Calculated properties

LC-ωPBE predicts that the •Si≡C3 defect near the Al2O3/4H-SiC(0001) interface (0.8 Å into the 4H-SiC from interface 1, the Si face, (0001), of 4H-SiC against Al2O3, total charge 0, reaction: Si• + H2O → Si-OH + H) (remark: one path at one site in one model; an end point may not be fully relaxed; more than one step, with one saddle converged; not checked against measurements) has an apparent reaction barrier measured from the isolated neutral dangling bond and gaseous H2O of 0.70 eV.

LC-ωPBE gives Si dangling bond back-bonded to one Ge, one O and one Si near the interface of HfO2/SiO2 on Si0.5Ge0.5(001) pseudomorphically strained to Si (0.7 Å into the Si0.5Ge0.5 from interface 1, the upper (001) face of Si0.5Ge0.5 against SiO2, total charge 0, reaction: Si• + H2O → Si-OH + H) (remark: one path at one site in one model; the released atom ends up bonded, not free; not checked against measurements) an apparent reaction barrier measured from the isolated neutral dangling bond and gaseous H2O of 0.85 eV.

r2SCAN+rVV10 gives a Si_3≡Si• centre near the interface of SiO2 on Si0.75Ge0.25(001) strained to Si (0.8 Å into the Si0.75Ge0.25 from interface 2, total charge 0, reaction: Si• + H2O → Si-OH + H) (remark: one path at one site in one model; the bonds that change differ from those named; the released atom ends up bonded, not free; not checked against measurements) an apparent reaction barrier measured from the isolated neutral dangling bond and gaseous H2O of 0.58 eV and a final-state energy, EFS, with the bare neutral dangling bond and H2O in the gas phase as the energy zero of -0.35 eV.

hybrid DFT (HSE06) predicts that a Si dangling bond (backed by two Si and one O) near the interface of SiO2 on Si(001) (1.2 Å into the Si from interface 1, total charge 0, reaction: Si• + H2O → Si-OH + H) (remark: one path at one site in one model; the released atom ends up bonded, not free; an end point may not be fully relaxed; more than one step, with one saddle converged; not checked against measurements) has an apparent reaction barrier measured from the isolated neutral dangling bond and gaseous H2O of 0.47 eV.

DFT (r2SCAN) predicts that Ge dangling bond with two Ge and one O back bonds near the Ge(001)/SiO2 interface (0.6 Å into the Ge from interface 1, total charge 0, reaction: Ge• + H2O → Ge-OH + H) (remark: one path at one site in one model; the bonds that change differ from those named; the released atom ends up bonded, not free; not checked against measurements) has an apparent reaction barrier measured from the isolated neutral dangling bond and gaseous H2O of 0.79 eV and a final-state energy, EFS, with the bare neutral dangling bond and H2O in the gas phase as the energy zero of 0.53 eV.

DFT (r2SCAN) predicts that AsGaIn≡As• near Al2O3 on As-terminated In0.5Ga0.5As(001) (1.4 Å into the In0.5Ga0.5As from interface 2, the lower As-terminated (001) face of In0.5Ga0.5As against Al2O3, total charge 0, reaction: among the atoms of As• + H2O, a step that breaks O-H and forms As-H) (remark: one path at one site in one model; a more direct path may be much lower; not checked against measurements) has an apparent reaction barrier measured from the isolated neutral dangling bond and gaseous H2O of -0.74 eV.

LC-ωPBE gives a Si dangling bond (backed by three O) near the interface of SiO2 on the polar faces of 4H-SiC (4.6 Å into the amorphous SiO2 from interface 1, the Si face, (0001), of 4H-SiC against SiO2, total charge 0, reaction: Si• + H2O → Si-OH + H) (remark: one path at one site in one model; a higher saddle may be missing; not checked against measurements) an apparent reaction barrier measured from the isolated neutral dangling bond and gaseous H2O of 1.07 eV.

LC-ωPBE gives a dangling bond of N3≡Ga• type near the Al0.25Ga0.75N(0001)/Al2O3 interface (0.9 Å into the Al0.25Ga0.75N from interface 1, the Ga face, (0001), of Al0.25Ga0.75N against Al2O3, total charge 0, reaction: Ga• + H2O → Ga-OH + H) (remark: one path at one site in one model; the released atom ends up bonded, not free; not checked against measurements) an apparent reaction barrier measured from the isolated neutral dangling bond and gaseous H2O of 1.55 eV and a final-state energy, EFS, with the bare neutral dangling bond and H2O in the gas phase as the energy zero of 0.99 eV.

DFT (r2SCAN) predicts that Si dangling bond with two Si and one O back bonds near the Si(001)/Al2O3 interface (0.6 Å into the Si from interface 1, the upper (001) face of Si against Al2O3, total charge 0, reaction: Si• + H2O → Si-OH + H) (remark: one path at one site in one model; the released atom ends up bonded, not free; an end point may not be fully relaxed; more than one step, with one saddle converged; not checked against measurements) has an apparent reaction barrier measured from the isolated neutral dangling bond and gaseous H2O of 0.07 eV.